First-principles data

Experiment gives Cu2HgGeTe4 (I-42m) a density of 6.743 g/cm³ (tetragonal, calculated from X-ray cell) and a = 6.114, c = 11.928 Å (stannite, 300 K). At the DFT (r2SCAN) level, stannite Cu2HgGeTe4 (space group I-42m) shows a calculated density of 6.591 g/cc, a mean NN distance of 2.613 Å, a unit-cell edge length a of 6.187 Å, a c of 11.99 Å and a ⟨d⟩ from the Hg site to its 4 NNs of 2.845 Å.